| Compound | Case | Method | Remark | Result |
|---|---|---|---|---|
| bare In0.5Ga0.5As(110) | surface Ga atom (bonded to 3 As, and to O of the adsorbate; 0.5 Å below the adsorbate-free surface's top heavy atom) beside intact adsorbed hexafluoroacetylacetone (enol), coverage 0.69 per nm² | r2SCAN+rVV10 | the alloy is an ordered stand-in | shortest bond length Ga-As 2.45 Å; longest bond length Ga-As 2.52 Å; bond length Ga-O (to the adsorbate) 1.94 Å |
| pristine GaAs(110) | surface Ga atom (bonded to 3 As, and to N of the adsorbate; 0.4 Å below the adsorbate-free surface's top heavy atom) beside intact adsorbed N2H4, coverage 0.74 per nm² | r2SCAN+rVV10 | - | shortest bond length Ga-As 2.44 Å; longest bond length Ga-As 2.46 Å; bond length Ga-N (to the adsorbate) 2.10 Å |